DFT results

When Si on Ga's site with added H near the interface of pseudomorphic Al0.25Ga0.75N on GaN(0001) (3.6 Å deep in GaN, interface 1, Ga-face (0001) GaN/Al0.25Ga0.75N) is calculated with r²SCAN (remark: one site in one model; one charge is only metastable; the passivant doesn't stay bonded at the defect; the same calculation in HSE06 missed its lab check), the thermodynamic charge transition level ε(+2/+1) referenced to the GaN valence band maximum is 2.77 eV.
We ran PBEsol on a single Ti adatom at a B step (with a triangular microfacet) of Rh(111) (remark: the same calculation in r2SCAN+rVV10 missed its lab check on barriers) and found that its activation energy for adatom hopping on the upper terrace is 0.296 eV, its diffusion barrier for hopping along the lower step edge is 0.156 eV, its E_hop for descent over the step (from the upper edge) is 0.802 eV, its additional step-edge barrier for hopping down, taken as descent saddle energy minus terrace saddle energy is 0.649 eV, its step-descent barrier by exchange, from the upper step edge is 0.297 eV and its Ehrlich–Schwoebel barrier for exchange (step-descent saddle energy minus terrace saddle energy) is 0.143 eV.
We ran r²SCAN+rVV10 on the reaction Sn-O + CH3OH → Sn-OCH3 + H-O of one molecule with one Sn-O bond in amorphous SnO2 network (for one 1.92 Å Sn–O bond chosen for its low-energy transition state, attacked Sn coordinated by 6 O, leaving O by 2 Sn, Sn–O–Sn angle 140°) (remark: a learned potential made the glass; other bonds change too) and found that its ZPE correction to the energy of the reactant complex (relative to the isolated molecule and pristine glass) is 0.11 eV.
We ran HSE06 on r²SCAN geometries on an O atom (bonded to 2 In and 2 Zn; 2.88 Å from the defect) at an O vacancy (charge 0; the missing O was bonded to 4 Zn; nearest metals Zn at 1.6 Å, Zn at 1.7 Å, Zn at 1.8 Å, Zn at 2.4 Å and Zn at 3.4 Å) in amorphous In-Zn mixed oxide with a molar In-to-Zn ratio of 1:2 (remark: such values missed their lab check; a learned potential made the glass) and found that its oxygen-17 quadrupolar coupling C_Q is 2.31 MHz.
When a parallel bilayer of GaSe-type AlS on PtS2 in AbC CaaC stacking (stacking order: bottom → top, anions: uppercase, in-plane lattices: strained to match) is calculated with r²SCAN+rVV10 (remark: not checked against measurements), the energy relative to AbC AbbA stacking is 66.75 meV per unit cell, the vdW gap d_vdW (atomic plane to atomic plane) is 3.785 Å and the electrostatic potential of the top vacuum region relative to the bottom one is 63.4 mV.
When the reactant complex of the gas-phase abstraction Si(CH3)3(N(CH3)2) + O → Si(CH3)3(N(CH2)(CH3)) + OH (triplet) is calculated with PW6B95-D3(BJ)//ωB97X-D3(BJ) (remark: not checked against measurements), the ΔH_298 with respect to the isolated reactants is -40.6 kJ mol⁻¹.
When an ordered monolayer of the alkyne C12H5F17 (C-H* + R-C≡CH → C-CH=CHR*, R = 1H,1H,2H,2H-perfluorodecyl) on H-terminated diamond(111), with one H on each top C atom (molecular coverage 3.65 nm⁻², 2 per periodic cell) is calculated with rev-vdW-DF2 (remark: this kind of calculation missed its lab check; such changes were mostly too negative), the ΔWF upon coating (vacuum-level offset, band bending not included) is 1.35 eV.
When solid Fe(C10H12O)(CO)3 (C10H12O has SMILES CC(=O)C=CC1=CCCC=C1) (molecular crystal, space group P21/c, Z = 4 in the primitive cell) is calculated with rev-vdW-DF2 (remark: this method missed its lab check on differences between like compounds; probably too high, as the crystal has no thermal expansion or disorder), the entropy change from crystal to vapour at 298 K and a pressure of 1 bar is 234 J/(mol K).
We ran r²SCAN+rVV10 on a C atom (bonded to 3 H and N; one of 8 alike) of intact adsorbed Zr(NMe2)4 on surface of dried amorphous SiO2, with exposed Si atoms under strain and 1.4 free OH per square nanometre (adsorption density 0.69 nm⁻²) (remark: one small patch, and a learned potential made the glass; the surface is metastable, as it has a lower form) and found that its minimum C–H bond length is 1.09 Å, its longest C-H bond distance is 1.10 Å, its interatomic distance between bonded C and N atoms is 1.46 Å and its height h above the top non-H atom of the adsorbate-free slab is 1.9 Å.
We ran r²SCAN on an O atom (bonded to 2 In and 2 Ga; to 1 In and 2 Ga without the defect; 2.73 Å from the defect) at interstitial H (charge -1; as a hydroxyl; nearest metals Ga at 2.5 Å, In at 2.5 Å, In at 2.9 Å, In at 2.9 Å and Ga at 2.9 Å) in amorphous In-Ga oxide (In:Ga = 2:1) (remark: not checked against measurements; a learned potential made the glass; metals trap two of the electrons, and in HSE06 such forms are almost never as stable as charge +1; includes a lasting rearrangement of the glass; without the cell's charged background, about 0.2 eV higher per unit of positive charge; with the core hole its sign may differ) and found that its initial-state O 1s core-level binding energy shift relative to the O average in the defect-free film is 0.44 eV and its defect-induced initial-state shift in the O 1s binding energy of the same atom is 0.10 eV.
When the transition state of the gas-phase protolysis RhCl(PF3)2 + (CH3)2NNH2 → Rh(CH3N(CH3)NH)(PF3)2 + HCl (singlet path) is calculated with ωB97X-D3(BJ), the d(Rh–Cl) of the breaking bond is 3.90 Å, the MBO(Rh–Cl) for the breaking bond is 0.05, the d(H–N) of the breaking bond is 1.15 Å, the MBO(H–N) for the breaking bond is 0.57, the Rh···N separation in the nascent bond is 2.04 Å and the Mayer bond order of the developing rhodium–nitrogen bond is 1.03.
We ran r²SCAN+rVV10 on a C atom (in C4HF6; bonded to H, F and 2 C) of reacted hexafluorobutadiene (turned into C4HF6 (with H from the slab, on Hf and O)) on hydroxylated m-HfO2(001) at a bridging OH coverage of 7.6 nm⁻² (adsorption density 0.95 nm⁻²) (remark: other products may be lower) and found that its interatomic distance between bonded C and H atoms is 1.09 Å, its interatomic distance between bonded C and F atoms is 1.45 Å, its shortest C-C bond distance is 1.46 Å, its longest C-C bond distance is 1.53 Å and its height h above the top non-H atom of the adsorbate-free slab is 1.6 Å.
We ran r²SCAN+rVV10 on r²SCAN geometries on cleavage fracture on a (0001) plane decorated with Hf_Ru substitutional defects in Ru [No. 194] (1 Hf per 4 primitive in-plane unit cells (planar density 3.95 × 10¹⁴ cm⁻²), electrically neutral cell, fracture plane between layers initially 2.13 Å apart) (remark: not checked against measurements) and found that its change in the work of rigid separation from the pure host value, per hafnium atom is -0.56 eV, its maximum traction under rigid separation (estimated at the r2SCAN peak-traction opening) is 38.8 GPa and its relative change in peak traction compared with the pure crystal, estimated at the r2SCAN peak opening is -7.5 %.
When the reaction Si-O + HBr → Si-Br + H-O of one molecule with one Si-O bond in amorphous SiOCN with 11% H (modelled as Si40O40N18C10H14) (mean over 3 typical bonds) is calculated with rev-vdW-DF2 on r²SCAN+rVV10 geometries (remark: barely checked against measurements; the glass is a bond-switching model; probably about 0.2 eV too low, to judge by coupled cluster on molecules; many such bonds gave no path; at some sites the attacked bond doesn't fully break; at some sites the search may have missed a lower form; at some sites a higher saddle may lie on the way), the E_TS (vs. free gas + empty glass) is 2.08 eV and the activation barrier ΔE‡ referenced to the molecule's most stable precursor state at the bond is 2.06 eV.
When a pair made of Si at the Al position and Y at the Al position (SiAl–YAl) in wurtzite AlN [No. 186] (charge 0, spin 1/2, about C1 symmetry, nucleus: Al with 4 N at 1.88 to 1.90 Å, 5.28 Å from the atom with the most spin) is calculated with HSE06 (remark: the isotropic part lacks core polarization), the isotropic hyperfine parameter a for ²⁷Al is 25.9 MHz and the axial part b of the aluminum-27 hyperfine interaction (A∥ = A_iso + 2b) is 1.01 MHz.
When an In atom (bonded to 6 O; 3.65 Å from the defect) at an O vacancy holding two H (charge 0; as two H on metals; the missing O was bonded to 2 In and 1 Ga; nearest metals In at 1.8 Å, Ga at 2.0 Å, In at 2.9 Å, Zn at 3.1 Å and In at 3.3 Å) in amorphous In-Ga-Zn oxide (In:Ga:Zn = 3:1:1) is calculated with LAK on r²SCAN geometries (remark: such values missed their lab check, which had only other elements; a learned potential made the glass; includes a lasting rearrangement of the glass), the C_Q(¹¹⁵In) is 147 MHz.
When Co at the Zr position (CoZr) in monoclinic ZrO2 [No. 14] (charge -1, spin 2, about C1 symmetry, nucleus: O with 3 Zr at 2.11 to 2.21 Å and 1 Co at 2.33 Å, 2.33 Å from the atom with the most spin) is calculated with r²SCAN on HSE06 geometries, the ¹⁷O C_Q is -1.36 MHz and the site spin magnetisation (Voronoi-cell integration) is 0.047 electrons.
We ran PBEsol ΔSCF on r²SCAN+rVV10 geometries on a surface Ga atom (bonded to 3 N, and to N of the adsorbate; level with the adsorbate-free surface's top heavy atom; Ga-N 1.87 to 1.96 Å, Ga-adsorbate N 2.01 Å) beside intact adsorbed Ti(NMe2)4 on clean (10-10) surface of GaN (adsorption density 1.01 nm⁻²) (remark: its lab check passed, but had no case like this; partly dissociated, with a bond stretched by over 18%; its calibration, in a metal, may not carry over) and found that its Ga 2p3/2 binding energy (referenced to the vacuum level of the adsorbate-free surface, calibrated to one measured line) is 1121.41 eV.
When H2O2 oxidation of the Si–H bond of the Si model cluster SiH(SiH3)2–H in water (3 extra explicit H2O, [etchant] = 1 M, one-step oxidation, not the lowest path found) is calculated with ωB97M-V/C-PCM//B3LYP-D4 (remark: this method missed its lab check), the overall free-energy barrier ΔG‡ (25 °C, largest climb from the reactants or any earlier minimum) is 166.0 kJ mol⁻¹.
We ran harmonic transition-state theory on RPBE//rev-vdW-DF2 on the reaction AlCpCl2* → AlCl2* + (Cp)* on Al/Cu-terminated η2-CuAl(001) (axes b < c < a) and found that its log10(k_1/s⁻¹), forward step, T = 200 °C is 4.3, its log10(k_1/s⁻¹), forward step, T = 300 °C is 5.8, its log10(k_1/s⁻¹), forward step, T = 400 °C is 6.9, its lg(k_rev/s⁻¹) at 300 °C, site-normalised, unit coverages is 7.2 and its log10 γ at 300 °C, γ = reaction probability per gas-surface collision is -3.5.
We ran r²SCAN+rVV10 with HSE06 band edges on Ir at the In position (IrIn) in ordered In0.75Al0.25As [No. 215] (ordered alloy, under the most favorable growth conditions for the defect, Δμ_Ir = -1.1 eV and Δμ_In = -0.44 eV relative to the elemental phases) (remark: not checked against measurements) and found that its E_form at the VBM (q = +2) is 2.30 eV, its E_form at the VBM (q = +1) is 2.53 eV, its E_form at the VBM (q = 0) is 3.08 eV, its E_form at the VBM (q = -1) is 4.07 eV and its defect formation energy E^f for a mid-gap Fermi level is 3.05 eV.
When O3 adsorbed on Pt(111), with a quarter layer of O in fcc hollows (2×2) (coverage 0.94 per nm², intact) is calculated with r²SCAN+rVV10 (remark: at best metastable, as a reacted form is lower in r2SCAN+rVV10; a bond of the surface opens), the distortion energy of the surface on adsorption is 0.42 eV, the adsorbate contribution to the deformation energy is 0.74 eV, the interaction energy of the deformed adsorbate and surface is -2.85 eV, the E_ads,nl (nonlocal dispersion part of the adsorption energy) is -0.31 eV, the zero-point energy change upon adsorption (ΔZPE) is 0.03 eV and the maximum adsorbate vibrational wavenumber (harmonic approximation) is 862 cm^-1.
We ran HSE06 on C on N's site next to N on O's site in Si2N2O [Cmc21] (charge -1, spin 1/2, about C1 symmetry, nucleus: C with 3 Si at 1.79 to 1.82 Å, part of the defect and with the most spin) and found that its isotropic ¹³C hyperfine coupling constant is 57.7 MHz, its dipolar ¹³C hyperfine coupling constant T (A∥ = a_iso + 2T) is 64.1 MHz, its site spin magnetisation (Voronoi-cell integration) is 0.751 electrons, its local s-channel spin population (PAW-sphere projection) is 0.020 electrons and its p-orbital spin population in the atom's PAW sphere is 0.358 electrons.
When interstitial Cu in MgZnO2 [Pmc21] (an ordered alloy, in the growth that favours it most, with chemical potentials relative to the elements of 0 eV for Cu) is calculated with r²SCAN with HSE06 band edges (remark: a lower state may be missing; an unsure finite-size correction; not checked against measurements), the E_form at the VBM (q = +2) is -0.68 eV.
When chlorine incorporated in place of oxygen in an amorphous oxide of In, Ga and Zn in the atomic ratio 2:3:1 is calculated with HSE06 (relaxed in HSE06) (remark: a learned potential made the glass; not checked against measurements; the sites that gave a value needn't be typical), the standard deviation over sites of the Fermi level, counted upwards from the conduction band minimum, at which the ion takes two electrons and parts into a neutral O vacancy and a distant ion (charge +1) is 0.44 eV.
When an O atom (bonded to 2 In and 2 Zn; 3.02 Å from the defect) at an O vacancy with one H 2.6 Å away (charge -1; as H on metal; the missing O was bonded to 2 In and 2 Zn; the metals nearest to the vacant site are In at 1.6 Å, In at 1.9 Å, Zn at 2.6 Å, Zn at 2.7 Å and Zn at 2.9 Å) in amorphous In-Ga-Zn oxide (In:Ga:Zn = 5:1:6) is calculated with r²SCAN (remark: such values missed their lab check; a learned potential made the glass; it may ionize in a larger cell; metals trap two of the electrons, and in HSE06 such forms are almost never as stable as charge +1), the oxygen-17 quadrupolar coupling C_Q is -2.01 MHz and the η_Q is 0.10.
We ran LC-ωPBE-D3(BJ)/SMD//B3LYP-D4 on the aqueous oxidation of the Si-Si bond of Si(OH)-Si at a corner of a ten-atom cage cut from silicon and capped with H, as on a (111) face (a cluster model of silicon) by H2O2 with F⁻ (1 mol dm⁻³ preassociated etchant, 3 further water molecules treated explicitly, oxidation in more than one elementary step) (remark: this method missed its lab check) and found that its overall free-energy barrier ΔG‡ (25 °C, largest climb from the reactants or any earlier minimum) is 97.7 kJ mol⁻¹ and its lg(k/s⁻¹) per bond from Eyring theory at 25 °C and c(preassociated etchant) = 1 mol/L is -4.3.
When ZnEt2 adsorbed on bare Ge(111), with adatoms and rest atoms (2×2) (non-dissociative adsorption, θ = 0.60 nm⁻²) is calculated with r²SCAN+rVV10 (remark: at best metastable, as a reacted form is lower in r2SCAN+rVV10), the total Bader charge summed over the adsorbate atoms, net of nuclear charge is -0.11 e and the ΔE_vac on adsorption is 0.09 eV.
When Mg-Si co-doped wurtzite GaN with 8.33% Mg and 8.33% Si on the cation sites ((0001)-oriented film at 0% biaxial strain, single Ga40Mg4Si4N48 special quasirandom structure, lowest unconstrained polarization-switching path found for 48 formula units) is calculated with LDA (remark: not checked against measurements), the ΔE_sw (switching barrier) is 107.8 meV per formula unit.
We ran PBE0-D3(BJ)//ωB97X-D3(BJ) on the gas-phase ion-pair formation e⁻ + MnCp(CO)2(NCMe) → MnCp(CO)2⁻ + MeCN⁺ + e⁻ (NCMe: acetonitrile) (remark: not checked against measurements; the double hybrid and the other functionals disagree) and found that its thermochemical threshold at 0 K is 11.54 eV.
We ran RPBE on a single Ta adatom at a close-packed step of Ni(100) (remark: the adatom is metastable, as it's lower once it enters or rearranges the surface) and found that its distance to the nearest Ni atom at the step's foot is 2.36 Å, its Bader partial charge at the base of the step is 0.93 e and its absolute value of the Hirshfeld magnetic moment at the step's foot is 0.28 μ_B.
When randomly distributed Nb_Al substitutional defects in CuAl2 intermetallic [No. 140] (6.2 defects per 100 lattice sites, i.e. 9% of the Al sublattice) is calculated with PBEsol, the typical Nb–Nb nearest-neighbor distance is 3.99 Å, the typical separation of Nb from its nearest Cu neighbour is 2.70 Å, the typical separation of Nb from its nearest Al neighbour is 2.68 Å, the typical Cu–Cu nearest-neighbor distance is 2.40 Å, the typical separation of Cu from its nearest Al neighbour is 2.49 Å and the typical Al–Al nearest-neighbor distance is 2.71 Å.